DFT results

NiRhP in F-43m
functional: DFT (PBEsol)
formation energy per atom: -0.67 eV atom⁻¹

CuAu3La2 in Pmm2
functional: r2SCAN+D3(BJ)
remark: doubtful: it includes the strain energy of another functional's geometry
formation energy per atom: -0.74 eV atom⁻¹

FeRuZrSc in F-43m
functional: PET-OMat-S (machine-learned potential)
formation energy per atom: -0.38 eV atom⁻¹

Al2SnSi3O11 in P1
functional: MS1
remark: doubtful: it includes the strain energy of another functional's geometry
formation energy per atom: -2.66 eV atom⁻¹

Al5C3N in P63mc
functional: WC
remark: doubtful: it includes the strain energy of another functional's geometry
formation energy per atom: -0.39 eV atom⁻¹

Al7As4Sb3 in R3m
functional: r2SCAN+D4
remark: doubtful: it includes the strain energy of another functional's geometry
formation energy per atom: -0.40 eV atom⁻¹

GeC7 in P-43m
functional: LAK
remark: doubtful: it includes the strain energy of another functional's geometry
formation energy per atom: 0.78 eV atom⁻¹

GeHf2SiSb2 in P-4m2
functional: hybrid DFT (HSE06)
formation energy per atom: -0.56 eV atom⁻¹